DFT results

Q: What does RPBE ΔSCF on r²SCAN+rVV10 geometries give for a surface Ta atom (bonded to 5 N, and to Cl of the adsorbate; 0.6 Å below the adsorbate-free surface's top heavy atom; one of 3 alike) beside intact adsorbed SiCl4 on bare, distorted (100) surface of cubic TaN (coverage 0.65 × 10¹⁴ cm⁻²) (remark: its lab check passed, but had no case like this; the thin slab distorts; the surface is metastable, as it has a lower form; partly dissociated, with a bond stretched by over 18%; the slab is probably too thin, so it may be 0.4 eV off; at best metastable, as a reacted form is lower)?
A: The Ta 4f7/2 relative binding energy (substrate line set to zero) is -0.15 eV.

Task: estimate the r²SCAN ΔSCF on r²SCAN+rVV10 geometries result for a Ta atom (in F5Ta; bonded to 5 F, and to Cl of the surface) of reacted TaF5 (turned into ClF5Ta (with Cl from the slab, on Si)) on Cl-terminated Si(100)-(2×1) (one Cl per dimer atom) (coverage 0.85 × 10¹⁴ cm⁻²) (remark: not checked against measurements; other products may be lower; less sure, as electrons probably drifted into a level that the hole pulls down; less sure for a transition metal in a compound).
Answer: Ta 4f7/2 BE shift from Ta with 5 bonded F neighbors in TaF₅ vapor -2.44 eV and Ta 4f7/2 BE shift due to final-state effects, referenced to Ta with 5 bonded F neighbors in TaF₅ vapor -2.01 eV